DFT results

Within DFT-HSE06, Ta_Zn in ordered Mg₀.₂₅Zn₀.₇₅Se (space group #215) (ordered alloy, elemental reference states for all atomic chemical potentials) (remark: a hybrid suits this metal reservoir poorly; not checked against measurements) is found to have a midgap formation energy of 2.22 eV, a most stable charge state with the Fermi level at midgap of 1 e, a charge-state +3 formation energy (E_F at the VB maximum) of -0.72 eV, a charge-state +2 formation energy (E_F at the VB maximum) of -0.20 eV, a charge-state +1 formation energy (E_F at the VB maximum) of 0.90 eV and a charge-state 0 formation energy (E_F at the VB maximum) of 3.51 eV. Nᵢ in ordered In₀.₂₅Al₀.₇₅As (space group #215) (ordered alloy, elemental reference states for all atomic chemical potentials) was studied in r2SCAN with HSE06 band edges (remark: a lower state may be missing; not checked against measurements), where its midgap formation energy equals 1.91 eV and its most stable charge state with the Fermi level at midgap equals -1 e. Nb_Zr in ZrSiO₄ (space group #141) (using elemental reference phases for the atomic chemical potentials) was studied in r2SCAN with HSE06 band edges (remark: not checked against measurements), where its midgap formation energy equals 3.02 eV and its most stable charge state with the Fermi level at midgap equals 1 e. Within DFT-HSE06, Cd_As in monoclinic As₂Te₃ (4i Wyckoff site, 6 Te neighbours, mean distance 2.87 Å, chemical potentials set to the elemental phases) (remark: not checked against measurements) is found to have a midgap formation energy of -0.55 eV, a most stable charge state with the Fermi level at midgap of -1 e, a charge-state +1 formation energy (E_F at the VB maximum) of -0.26 eV and a charge-state -1 formation energy (E_F at the VB maximum) of -0.18 eV. Sr_Al in luzonite-type Ga₀.₇₅Al₀.₂₅As (ordered alloy, elemental reference states for all atomic chemical potentials) was studied in DFT-HSE06 (remark: a lower state may be missing; not checked against measurements), where its midgap formation energy equals 1.58 eV, its most stable charge state with the Fermi level at midgap equals -1 e, its charge-state 0 formation energy (E_F at the VB maximum) equals 1.97 eV and its charge-state -1 formation energy (E_F at the VB maximum) equals 2.42 eV. Within DFT-HSE06, Pᵢ in ordered AlSb₀.₇₅As₀.₂₅ (space group #215) (ordered alloy, elemental reference states for all atomic chemical potentials) (remark: a lower state may be missing; not checked against measurements) is found to have a midgap formation energy of 2.16 eV, a most stable charge state with the Fermi level at midgap of -1 e, a charge-state +1 formation energy (E_F at the VB maximum) of 1.70 eV and a charge-state -1 formation energy (E_F at the VB maximum) of 2.87 eV. Within rev-vdW-DF2 with HSE06 band edges, Y_Mg in ordered Mg₀.₇₅Cd₀.₂₅Te (space group #215) (ordered alloy, elemental reference states for all atomic chemical potentials) (remark: not checked against measurements) is found to have a midgap formation energy of -0.42 eV and a most stable charge state with the Fermi level at midgap of 1 e. Within rev-vdW-DF2 with HSE06 band edges, Asᵢ in B1 PbSe (using elemental reference phases for the atomic chemical potentials) (remark: a lower state may be missing; not checked against measurements) is found to have a midgap formation energy of 2.40 eV and a most stable charge state with the Fermi level at midgap of 1 e. Within r2SCAN+rVV10 with HSE06 band edges, Fe_Bi in rhombohedral Bi₂Te₃ (space group #166) (using elemental reference phases for the atomic chemical potentials) (remark: not checked against measurements) is found to have a midgap formation energy of 1.04 eV and a most stable charge state with the Fermi level at midgap of -1 e. Cd_As in monoclinic As₂Se₃ (space group #14) (Wyckoff site 4e with 3 Se neighbors at an average distance of 2.42 Å, chemical potentials set to those of the pure elements) was studied in DFT-HSE06 (remark: not checked against measurements), where its midgap formation energy equals -0.14 eV, its most stable charge state with the Fermi level at midgap equals -1 e, its charge-state +3 formation energy (E_F at the VB maximum) equals -0.82 eV, its charge-state +1 formation energy (E_F at the VB maximum) equals -0.51 eV and its charge-state -1 formation energy (E_F at the VB maximum) equals 0.87 eV. Within r2SCAN+rVV10 with HSE06 band edges, Ca on Mg's site in MgZnSe2 (space group P-4m2) (an ordered alloy, with the pure elements as reservoirs) (remark: not checked against measurements) is found to have a midgap formation energy of -0.62 eV and a most stable charge state with the Fermi level at midgap of 0.00 e. Within r2SCAN with HSE06 band edges, Na_Si in Si₂CN₄ (space group #41) (using elemental reference phases for the atomic chemical potentials) (remark: not converged with the cell's size; an unsure finite-size correction; not checked against measurements) is found to have a midgap formation energy of 5.92 eV and a most stable charge state with the Fermi level at midgap of -3 e. Within r2SCAN with HSE06 band edges, Pd_La in bixbyite La₂O₃ (site 8a, first shell 6 × O at 2.45 Å on average, in the dopant's best-case growth limit, with Pd at -0.51 eV and La at -7.53 eV versus their elemental reference phases) (remark: not checked against measurements) is found to have a midgap formation energy of 2.35 eV. Li_Sb in orthorhombic Sb₂Se₃ (space group #62) (at the 4c position, 6 × Se at ⟨d⟩ = 2.95 Å, Δμ = 0 for every species exchanged, relative to its elemental phase) was studied in DFT-HSE06 (remark: not checked against measurements), where its midgap formation energy equals -1.30 eV, its most stable charge state with the Fermi level at midgap equals -2 e, its charge-state 0 formation energy (E_F at the VB maximum) equals -0.75 eV and its charge-state -2 formation energy (E_F at the VB maximum) equals 0.14 eV. Within r2SCAN+rVV10 with HSE06 band edges, Cl_S in orthorhombic Sb₂S₃ (at the 4c position, 3 × Sb at ⟨d⟩ = 2.75 Å, Δμ = 0 for every species exchanged, relative to its elemental phase) (remark: not checked against measurements) is found to have a midgap formation energy of -0.94 eV and a most stable charge state with the Fermi level at midgap of 1 e. Auᵢ in YAG (Al₅Y₃O₁₂) (using elemental reference phases for the atomic chemical potentials) was studied in r2SCAN with HSE06 band edges (remark: a lower state may be missing; not checked against measurements), where its midgap formation energy equals 6.44 eV and its most stable charge state with the Fermi level at midgap equals 1 e. Te_Se in GeAsSe (space group #52) (using elemental reference phases for the atomic chemical potentials) was studied in rev-vdW-DF2 with HSE06 band edges (remark: not checked against measurements), where its midgap formation energy equals 0.48 eV and its most stable charge state with the Fermi level at midgap equals 0.00 e. Nb on Ga's site in GaAl7N8 (space group Cm) (an ordered alloy, with the pure elements as reservoirs) was studied in r2SCAN with HSE06 band edges (remark: not checked against measurements), where its midgap formation energy equals 0.92 eV and its most stable charge state with the Fermi level at midgap equals 2 e. Within rev-vdW-DF2 with HSE06 band edges, Ru_In in ordered In₀.₂₅Al₀.₇₅P (space group #215) (ordered alloy, elemental reference states for all atomic chemical potentials) (remark: not checked against measurements) is found to have a midgap formation energy of 1.88 eV and a most stable charge state with the Fermi level at midgap of 1 e. Oᵢ in alpha-MoTe₂ (using elemental reference phases for the atomic chemical potentials) was studied in rev-vdW-DF2 with HSE06 band edges (remark: a lower state may be missing; not checked against measurements), where its midgap formation energy equals -0.92 eV and its most stable charge state with the Fermi level at midgap equals 0.00 e. Re_Mg in ordered Mg₀.₁₂₅Zn₀.₈₇₅Se (space group #216) (ordered alloy, elemental reference states for all atomic chemical potentials) was studied in rev-vdW-DF2 with HSE06 band edges (remark: not checked against measurements), where its midgap formation energy equals 5.34 eV and its most stable charge state with the Fermi level at midgap equals 1 e. La_Al in ordered Ga₀.₈₇₅Al₀.₁₂₅As (space group #216) (ordered alloy, elemental reference states for all atomic chemical potentials) was studied in rev-vdW-DF2 with HSE06 band edges (remark: not converged with the cell's size; not checked against measurements), where its midgap formation energy equals 0.72 eV and its most stable charge state with the Fermi level at midgap equals 0.00 e. Interstitial Ni in α-quartz GeO2 (space group P3121) (with the pure elements as reservoirs) was studied in rev-vdW-DF2 with HSE06 band edges (remark: a lower state may be missing; not checked against measurements), where its midgap formation energy equals 0.99 eV and its most stable charge state with the Fermi level at midgap equals 1 e. Pt_Zr in ordered Hf₀.₅Zr₀.₅O₂ (space group #65) (using elemental reference phases for the atomic chemical potentials) was studied in r2SCAN with HSE06 band edges (remark: not checked against measurements), where its midgap formation energy equals 9.68 eV and its most stable charge state with the Fermi level at midgap equals 0.00 e. Wᵢ in ordered In₀.₅Al₀.₅P (space group #115) (using elemental reference phases for the atomic chemical potentials) was studied in DFT-HSE06 (remark: a lower state may be missing; a hybrid suits this metal reservoir poorly; not checked against measurements), where its midgap formation energy equals 4.77 eV, its most stable charge state with the Fermi level at midgap equals 1 e, its charge-state +3 formation energy (E_F at the VB maximum) equals 2.71 eV, its charge-state +2 formation energy (E_F at the VB maximum) equals 2.89 eV, its charge-state +1 formation energy (E_F at the VB maximum) equals 3.64 eV and its charge-state 0 formation energy (E_F at the VB maximum) equals 4.92 eV. Within rev-vdW-DF2 with HSE06 band edges, Moᵢ in cubic Sc₂O₃ (using elemental reference phases for the atomic chemical potentials) (remark: a lower state may be missing; not checked against measurements) is found to have a midgap formation energy of 3.75 eV and a most stable charge state with the Fermi level at midgap of 1 e. Within rev-vdW-DF2 with HSE06 band edges, Pᵢ in ordered AlSb₀.₅As₀.₅ (space group #115) (ordered alloy, elemental reference states for all atomic chemical potentials) (remark: a lower state may be missing; not checked against measurements) is found to have a midgap formation energy of 2.13 eV and a most stable charge state with the Fermi level at midgap of 0.00 e. Within r2SCAN with HSE06 band edges, Liᵢ in Al₂MgO₄ spinel (space group #227) (using elemental reference phases for the atomic chemical potentials) (remark: a lower state may be missing; not checked against measurements) is found to have a midgap formation energy of 0.36 eV and a most stable charge state with the Fermi level at midgap of 1 e. Sc on Mo's site in 3R-MoS2 (space group R3m) (with the pure elements as reservoirs) was studied in rev-vdW-DF2 with HSE06 band edges (remark: not checked against measurements), where its midgap formation energy equals -0.29 eV and its most stable charge state with the Fermi level at midgap equals -1 e. C_Sb in BiSbTe₃ (space group #10) (ordered alloy, elemental reference states for all atomic chemical potentials) was studied in DFT-HSE06 (remark: an unsure finite-size correction; not checked against measurements), where its midgap formation energy equals 4.45 eV, its most stable charge state with the Fermi level at midgap equals 0.00 e, its charge-state +1 formation energy (E_F at the VB maximum) equals 4.14 eV, its charge-state 0 formation energy (E_F at the VB maximum) equals 4.45 eV and its charge-state -1 formation energy (E_F at the VB maximum) equals 4.97 eV. Within DFT-HSE06, Liᵢ in alpha-SnO (space group #129) (using elemental reference phases for the atomic chemical potentials) (remark: an unsure finite-size correction; a lower state may be missing; not checked against measurements) is found to have a midgap formation energy of 0.11 eV and a charge-state +1 formation energy (E_F at the VB maximum) of -0.06 eV. Ca_Hf in CdI2-type HfS₂ (using elemental reference phases for the atomic chemical potentials) was studied in DFT-HSE06 (remark: a hybrid suits this metal reservoir poorly; not checked against measurements), where its midgap formation energy equals 2.49 eV, its most stable charge state with the Fermi level at midgap equals -2 e, its charge-state 0 formation energy (E_F at the VB maximum) equals 3.93 eV and its charge-state -2 formation energy (E_F at the VB maximum) equals 4.36 eV.